Calculated properties

formula	space group	system	functional	calculated bandgap [eV]	observed
In2SSe2	Cm	-	HSE	1.80	-
Sb<sub>2</sub>Se<sub>5</sub>	Fdd2	-	HSE	1.87	-
MgSnO<sub>3</sub> (magnesium tin oxide)	Cmcm	-	WC	1.55	MgSnO3 (phase not stated): optical gap = 3.38 eV (film, direct allowed, spray-deposited from 1:1 Mg:Sn solution, annealed at 500 C, Tauc plot)
BaCu<sub>3</sub>O<sub>4</sub> (barium copper oxide)	Cmmm	under biaxial strain of +3% in the (010) plane, other dimensions fixed	GGA-PBEsol	0.00	-
intermetallic La<sub>3</sub>CoSn	Pm-3m	-	HSE	0.00	-
Sc4O4I3Br	Cm	-	rVV10	1.85	-
ordered Sc<sub>0.75</sub>Al<sub>0.25</sub>N	C2/m	-	B3LYP	1.80	-
ScTi2N3	Immm	-	rSCAN	0.00	-